compound & symmetry & functional & atomic volume [Å³/atom] \\
\hline
As3Na2Pb4Rb2Sb & Cm & r2SCAN & 33.2 \\
ZrMn6GaSn5 & P-6m2 & HSE06 & 19.5 \\